Computed values

[PBE] cubic Laves phase SrIr2, substitutional ruthenium impurity at the iridium site, 25% Ru (remark: doubtful: the average over energy may be far from the value at the Fermi level itself, and can even change the other way): density of states within about 0.4 eV of the Fermi energy = 1.002 states/eV per atom
[optB86b-vdW] pyrite-type PdSe2: density of states within about 0.4 eV of the Fermi energy = 0.565 states/eV per atom
[LDA] WGeSi (space group I4mm): density of states within about 0.4 eV of the Fermi energy = 0.198 states/eV per atom
[PBEsol] Sc2Nb2Al3GaSb4 (space group Cm): density of states within about 0.4 eV of the Fermi energy = 0.437 states/eV per atom, mixing energy relative to ScNbGa2Sb2 and ScNbAl2Sb2 in the Amm2 structure = 16.01 meV atom⁻¹
[r2SCAN+rVV10] In3Ga2Sb5 (space group R3m), substitutional cadmium impurity at the indium site (site 3 of 3), 16.7% Cd (remark: doubtful): density of states within about 0.4 eV of the Fermi energy = 0.142 states/eV per atom
[LDA] B2 CoAl (space group Pm-3m), neutral Al vacancy, 32-atom cell: density of states within about 0.4 eV of the Fermi energy = 0.423 states/eV per atom
[PBE] WVS4 (space group P-6m2), neutral interstitial hydrogen atom, 24-atom cell: density of states within about 0.4 eV of the Fermi energy = 0.274 states/eV per atom, spin polarization P close to the Fermi level = -5.28 %, total magnetic moment per cell = 0.883 μ_B, maximum spin magnetic moment on a single atom = 0.268 μ_B
[GFN1-xTB (tight binding)] CuTi2S4 (space group I41/amd), Al substituting for Cu, 1 in 4: density of states within about 0.4 eV of the Fermi energy = 1.186 states/eV per atom
[revPBE] ZrTiSi4 (space group Pm): density of states within about 0.4 eV of the Fermi energy = 0.278 states/eV per atom
[LDA] CoNiSi2 (space group Pmc21), substitutional tin impurity at the silicon site (next to 4 Co, 2 Ni and 2 Si), 1 in 16: density of states within about 0.4 eV of the Fermi energy = 0.339 states/eV per atom
[r2SCAN+rVV10] NbSSe, substitutional phosphorus impurity at the selenium site in a sheet, 14.3% P (remark: doubtful: the cells may differ in a second way, such as a distortion that only some of them made, so their differences needn't come from the stated change): density of states within about 0.4 eV of the Fermi energy = 0.558 states/eV per atom
[PBEsol] Mn2FeSi (space group Fm-3m), neutral Si vacancy, 32-atom cell (remark: not the ground state): density of states within about 0.4 eV of the Fermi energy = 1.042 states/eV per atom, spin polarization P close to the Fermi level = 8.30 %, total magnetic moment per cell = 21.79 μ_B, maximum spin magnetic moment on a single atom = 1.942 μ_B
[WC] SnGe3 (space group P63mc), neutral Sn-on-Ge antisite (next to 1 Ge and 3 Sn), 32-atom cell: density of states within about 0.4 eV of the Fermi energy = 0.096 states/eV per atom
[WC] HfTaNbC3 (space group P3m1), neutral hafnium on the niobium site, 24-atom cell: density of states within about 0.4 eV of the Fermi energy = 0.284 states/eV per atom
[r²SCAN] NbMoAl10 (space group R-3): density of states within about 0.4 eV of the Fermi energy = 0.209 states/eV per atom
[GFN1-xTB (tight binding)] SnGe10Si (space group Pm): density of states within about 0.4 eV of the Fermi energy = 0.078 states/eV per atom
[PBEsol] beta1-Cu3Al (space group Fm-3m), neutral Al vacancy, 32-atom cell: density of states within about 0.4 eV of the Fermi energy = 0.279 states/eV per atom
[PBEsol] Li3Ag (space group Fm-3m), neutral interstitial hydrogen atom, 32-atom cell: density of states within about 0.4 eV of the Fermi energy = 0.347 states/eV per atom
[TPSS] TaWAs2 (space group Pmm2), substitutional niobium impurity at the tantalum site, 25% Nb: density of states within about 0.4 eV of the Fermi energy = 0.409 states/eV per atom
[r²SCAN] CoPtNi (space group P3m1): density of states within about 0.4 eV of the Fermi energy = 0.998 states/eV per atom, spin polarization P close to the Fermi level = -68.41 %, maximum spin magnetic moment on a single atom = 2.032 μ_B
[RPBE] Hf2ZrTi2N5 (space group C2/m), neutral hafnium on the titanium site, 30-atom cell: density of states within about 0.4 eV of the Fermi energy = 0.371 states/eV per atom
[LAK] LiMoN2 (space group Cm), Ru substituting for Mo, under +2% of biaxial strain in the (10-10) plane (on the ordered crystal's own axes), 25% Ru: density of states within about 0.4 eV of the Fermi energy = 0.183 states/eV per atom
[optB88-vdW] TaWS3Te (space group P3m1), neutral tungsten monovacancy, 24-atom cell: density of states within about 0.4 eV of the Fermi energy = 0.524 states/eV per atom
[LDA] InAl2N2P (space group P3m1): density of states within about 0.4 eV of the Fermi energy = 0.072 states/eV per atom
[GFN1-xTB (tight binding)] W3VS8 (space group Pmm2), neutral tungsten interstitial, 24-atom cell (remark: doubtful: the cells may differ in a second way, such as a distortion that only some of them made, so their differences needn't come from the stated change): density of states within about 0.4 eV of the Fermi energy = 0.489 states/eV per atom
[GFN1-xTB (tight binding)] NbW3Se8 (space group Pmm2), substitutional molybdenum impurity at the tungsten site (site 3 of 3), 1 in 6: density of states within about 0.4 eV of the Fermi energy = 0.306 states/eV per atom
[PBE] InBi (space group P4/nmm), substitutional germanium impurity at the indium site, 25% Ge: density of states within about 0.4 eV of the Fermi energy = 0.395 states/eV per atom
[PBE] Hf4Zr3Sn (space group Pmm2): density of states within about 0.4 eV of the Fermi energy = 0.951 states/eV per atom
[WC] W4Ni (space group Fmmm): density of states within about 0.4 eV of the Fermi energy = 0.574 states/eV per atom
[TPSS] MoSiC2 (space group P63mc) (remark: doubtful: the average over energy may be far from the value at the Fermi level itself, and can even change the other way): density of states within about 0.4 eV of the Fermi energy = 0.499 states/eV per atom
[r²SCAN] Ge5Sn7 (space group Cm), substitutional arsenic impurity at the tin site (site 2 of 7), 14.3% As: density of states within about 0.4 eV of the Fermi energy = 0.199 states/eV per atom
[PBEsol] spinel-type Fe2AlO4, substitutional tin impurity at the aluminum site, 1 in 4: density of states within about 0.4 eV of the Fermi energy = 0.442 states/eV per atom, spin polarization P close to the Fermi level = -79.77 %, total magnetic moment per cell = 34.99 μ_B, maximum spin magnetic moment on a single atom = 3.764 μ_B